Computed values

| Compound | Symmetry | Functional | Result | measured |
|---|---|---|---|---|
| tetragonal Co8Hf | I4/mmm | DFT (r2SCAN) | mass density 10.22 g/cm^3; formation energy with respect to competing phases 103 meV/atom; cohesive energy (E_coh) 4.90 eV atom⁻¹; density of states at the Fermi level 0.73 per eV per atom | - |
| monoclinic HgCsSbTe3 | Cc | DFT (r2SCAN) | mass density 5.97 g/cm^3; formation energy with respect to competing phases -10 meV/atom; cohesive energy (E_coh) 2.26 eV atom⁻¹ | - |
| cubic Bi12Sn7Sr12K4 | P-43n | r²SCAN+rVV10 | mass density 5.58 g/cm^3; formation energy with respect to competing phases 109 meV/atom; cohesive energy (E_coh) 3.03 eV atom⁻¹ | - |
| trigonal Be2Ni2P | P-3m1 | DFT (r2SCAN) | mass density 5.22 g/cm^3; formation energy with respect to competing phases 193 meV/atom; cohesive energy (E_coh) 4.32 eV atom⁻¹; density of states at the Fermi level 0.26 per eV per atom | - |
| AgIn2AlO5 | P-6m2 | DFT (r2SCAN) | mass density 6.53 g/cm^3; formation energy with respect to competing phases 30 meV/atom; cohesive energy (E_coh) 4.80 eV atom⁻¹ | - |
| trigonal Be38Pt9HfLu2Li4 | P3m1 | DFT (r2SCAN) | mass density 8.11 g/cm^3; cohesive energy (E_coh) 4.49 eV atom⁻¹; density of states at the Fermi level 0.084 per eV per atom | - |
| trigonal Co7Si6O12Cl14 | P-3 | r²SCAN+U+rVV10 | mass density 3.01 g/cm^3; formation energy with respect to competing phases 27 meV/atom | - |
| orthorhombic MoCaO3 | - | r²SCAN+U | mass density 5.10 g/cm^3; formation energy with respect to competing phases 6 meV/atom | density = 5.171 g/cm³ (perovskite type, X-ray cell volume) |
| α-V2O5 | Pmmn | r²SCAN+rVV10 | mass density 3.50 g/cm^3; formation energy with respect to competing phases 13 meV/atom; cohesive energy (E_coh) 5.94 eV atom⁻¹ | density = 3.357 g/cm³ (rhombic, 291 K), cohesive energy = 5.68 eV per atom (atomization enthalpy at 298 K, from measured heats, thermochemical cycle) |
| K2NaWF6 | Fm-3m | r²SCAN+U | mass density 4.29 g/cm^3; formation energy with respect to competing phases 2 meV/atom | - |
| hexagonal OsPr6Te2 | P-62m | r²SCAN+rVV10 | mass density 8.04 g/cm^3; formation energy with respect to competing phases -4 meV/atom; density of states at the Fermi level 0.83 per eV per atom | - |
| cubic Bi2OF3 | Pn-3m | r²SCAN+rVV10 | mass density 8.56 g/cm^3; formation energy with respect to competing phases 414 meV/atom; cohesive energy (E_coh) 3.56 eV atom⁻¹; density of states at the Fermi level 0.34 per eV per atom | - |
| monoclinic SnCu2CaGeTe4 | Cm | r²SCAN+rVV10 | mass density 6.10 g/cm^3; formation energy with respect to competing phases 96 meV/atom; cohesive energy (E_coh) 3.54 eV atom⁻¹ | - |
| orthorhombic Nb2BN | Cmcm | DFT (r2SCAN) | mass density 7.92 g/cm^3; formation energy with respect to competing phases 33 meV/atom; cohesive energy (E_coh) 7.02 eV atom⁻¹; density of states at the Fermi level 0.26 per eV per atom | density = 7.85 g/cm³ (orthorhombic, powder, X-ray density, nitrogen-deficient Nb2BN(1-x), X-ray diffraction) |
| trigonal Zr2HfC2 | P-3m1 | DFT (r2SCAN) | mass density 8.27 g/cm^3; formation energy with respect to competing phases 35 meV/atom; cohesive energy (E_coh) 7.47 eV atom⁻¹; density of states at the Fermi level 0.42 per eV per atom | - |
| ZnAl2SnP4 | I-42m | DFT (r2SCAN) | mass density 3.49 g/cm^3; formation energy with respect to competing phases 3 meV/atom; cohesive energy (E_coh) 3.69 eV atom⁻¹ | - |
| monoclinic CuPbTlSiO4 | Pc | r²SCAN+U | mass density 7.12 g/cm^3; formation energy with respect to competing phases 32 meV/atom | - |
| tetragonal Mo3Ta2 | I4/mmm | DFT (r2SCAN) | mass density 13.13 g/cm^3; formation energy with respect to competing phases -5 meV/atom; cohesive energy (E_coh) 6.73 eV atom⁻¹; density of states at the Fermi level 0.55 per eV per atom | - |
| ScSnS2 | R-3m | r²SCAN+rVV10 | mass density 4.00 g/cm^3; formation energy with respect to competing phases 115 meV/atom; cohesive energy (E_coh) 4.86 eV atom⁻¹; density of states at the Fermi level 0.15 per eV per atom | - |
| rhombohedral ordered Hf0.5Zr0.25Ti0.25N | R-3m | DFT (r2SCAN) | mass density 10.21 g/cm^3; formation energy with respect to competing phases 52 meV/atom; cohesive energy (E_coh) 7.18 eV atom⁻¹; density of states at the Fermi level 0.33 per eV per atom | - |
| K2NiTiO4 | Pca21 | r²SCAN+U | mass density 3.27 g/cm^3; formation energy with respect to competing phases 92 meV/atom | - |
| rhombohedral YRhB2O6 | R-3 | DFT (r2SCAN) | mass density 4.93 g/cm^3; formation energy with respect to competing phases 32 meV/atom; cohesive energy (E_coh) 6.43 eV atom⁻¹ | - |
| cubic FeMg2H6 | Fm-3m | DFT (r2SCAN) | mass density 2.88 g/cm^3; formation energy with respect to competing phases -132 meV/atom; cohesive energy (E_coh) 2.78 eV atom⁻¹ | density = 2.74 g/cm³ |
| orthorhombic PtMnCdCuO6 | Pmma | r²SCAN+rVV10 | mass density 8.09 g/cm^3; formation energy with respect to competing phases 18 meV/atom; cohesive energy (E_coh) 4.49 eV atom⁻¹ | - |